Simulation summary

Crystal  Symmetry  System  Method  Remark  Result
ScIn3S6  R3  -  SevenNet-l3i5 (machine-learned potential)  -  formation energy -0.85 eV atom⁻¹
trigonal AlCo<sub>2</sub>Ge<sub>2</sub>  #164  -  PET-OMat-S (machine-learned potential)  -  elastic constant C<sub>44</sub> 56.58 GPa; Poisson's ratio from the Hill-averaged bulk and shear moduli 0.298; longitudinal wave speed c<sub>L</sub> in a polycrystal 5.698 km s⁻¹; transverse wave speed c<sub>T</sub> in a polycrystalline solid 3.058 km s⁻¹; Debye temperature derived from elastic moduli 425.0 K
orthorhombic C<sub>2</sub>Nb<sub>2</sub>Ti  #71  -  MS1  -  formation energy -0.63 eV atom⁻¹
tetragonal Fe<sub>6</sub>GeZn  #123  -  PBEsol  -  frequency of the lowest Γ-point optical mode (negative values denote imaginary frequencies) 157.1 cm⁻¹
HfTaAl4  F-43m  on the lattice of HfZrAl4  SCAN  -  electronic density of states near the Fermi level (within about 0.2 eV) 0.471 states/eV per atom
MnGa2SO3  P1  -  HSE06  not the ground state  volume 15.4 Å³/atom
tetragonal LaZn<sub>4</sub>  #139  -  HSE06  -  computed band gap 0.00 eV
Cs4OCl2  I4/mmm  -  N12  -  computed minimum direct band gap 0.928 eV